| crystal | case | functional | remark | result |
|---|---|---|---|---|
| hydroxylated α-cristobalite SiO2(101) with 4.9 single silanols per nm² | reaction O-Fe(C5H5)* + H2S → O-Fe(SH)* + CpH (co-reactant's ligand exchange; following O-H* + FeCp2 → O-Fe(C5H5)* + CpH; the grafted Fe is bonded to one O and one OH of the surface), 1.63 nm² surface cell | HSE06-D3(BJ)//r2SCAN+rVV10 | not checked against measurements | adsorption energy before reaction (negative if bound) -0.56 eV; reaction energy (from the separated reactants to the separated products) 0.03 eV; reaction energy (from the separated reactants to the separated products, at the best site found) -0.11 eV; reaction energy (from the separated reactants to the adsorbed products, before desorption) -0.75 eV; desorption energy of the gaseous product 0.79 eV |
| hydrogen-terminated Si(001)-2×1 surface with SB steps in the rebonded configuration | reaction SiH3(g) + H* → SiH4(g) (abstraction by a radical) at a surface Si atom that is rebonded to a step, 4.73 nm² surface cell | HSE06-D3(BJ)//r2SCAN+rVV10 | not checked against measurements; the surface has already gained unpaired spins | adsorption energy before reaction (negative if bound) -0.83 eV |
| clean Ge(001) 2×1 | reaction AsCl3(g) → AsCl2* + Cl* (dissociative adsorption; the two halves go to the two atoms of one dimer) at whichever two nearby dimer atoms give the lowest path (bare Ge and bare Ge), 2.56 nm² surface cell | rev-vdW-DF2//r2SCAN+rVV10 | not checked against measurements | adsorption energy before reaction (negative if bound) -0.56 eV; reaction energy (from the separated reactants to the product) -2.15 eV |
| fluorinated α-Al2O3(0001), with 10.2 F per nm² | ligand transfer F* + TiCl4 → Cl* + TiFCl3, which hands Cl to a top Al atom (originally bonded to 2 O and 2 F; already with 1 Cl in place of as many F), 1.37 nm² cell | RPBE//r2SCAN+rVV10 | not checked against measurements; the starting surface has a lower form | adsorption energy before reaction (negative if bound) 0.23 eV; reaction energy (from the separated reactants to the separated products) 1.20 eV |